First-principles data

PBEsol gives Al4AsSb3 (I-42m) a volume of 27.6 Å³ per atom.
PET-OMAD-S (machine-learned potential) predicts that Pd2Au4InSn7 (P1) has an elastic Debye temperature of 157.6 K.
r2SCAN+D3(BJ)-ATM gives Y3Se2 (R-3c) a volume of 27.0 Å³ per atom.
r2SCAN gives Al2B4AsP3Sb2 (Cm) a volume of 17.2 Å³ per atom.
r2SCAN gives a Ru atom occupying a Cu lattice site (Ru_{Cu}) (site 2 of 3) in Cu2C3S3 (P-1) (doped with 25% ruthenium) a density of states within about 0.4 eV of the Fermi level of 0.291 states/eV per atom.
HSE06 gives KH3O2 (P21/c) a calculated widest gap near the Fermi level of 6.066 eV and a calculated gap between filled and empty levels of 6.066 eV.
LDA predicts that the (110) surface of Mg4GaSn5 (P4/mmm) (7.1 Å film) has a work function of 4.25 eV.
r2SCAN gives a Cl atom occupying a S lattice site (Cl_{S}) (next to 3 Mg and 1 Zn) in Mg2Zn3S5 (Imm2) (on 1 of 15 sublattice sites) a lattice constant a of 3.910 Å, a lattice constant b of 19.64 Å, a lattice constant c of 5.525 Å, a mean distance from the doped site to its 4 nearest neighbours of 2.630 Å and a change in volume per atom of 2.119 %.
HSE06 gives a (1 0 0) slab of CaMgIn (P4/nmm) (t_film = 17.8 Å) (remark: doubtful: it includes the strain energy of another functional's geometry) a surface energy of 0.76 J/m².
HISS predicts that a (0 1 0) slab of Ga2Al3As4Sb (Imm2) (t_film = 6.1 Å) has a calculated smallest direct gap of 1.126 eV.
PBEsol gives the (11-20) surface of TlCrOsO6 (P312) (10.2 Å film) a mean distance to the nearest neighbour of 1.877 Å, a distance between the film's outermost nuclei of 10.28 Å and a shortest distance between two atoms of 1.561 Å.
r2SCAN+SOC gives a (1 0 0) slab of Li2SrAsH (Cmcm) (t_film = 6.3 Å) (remark: doubtful: it includes the strain energy of another functional's geometry) a surface energy of 0.74 J/m².
r2SCAN predicts that AuAg (Pmma) has a calculated band gap of 0.00 eV.
PBEsol predicts that a (110) film of Au2Al (about 10 Å thick, with Ag for the outermost Au) has a mean distance to the nearest neighbour of 2.562 Å, a height between the outermost atoms of 9.060 Å and a distance from a replaced site to the nearest atom of the rest of the film of 2.602 Å.
vdW-DF2 gives a (3 1 1) slab of bcc tantalum (t_film = 5.4 Å) a density of states within about 0.2 eV of the Fermi level of 1.483 states/eV per atom.
HSE06 gives Rh5Si3 (Pbam) a density of states within about 0.4 eV of the Fermi level of 0.343 states/eV per atom.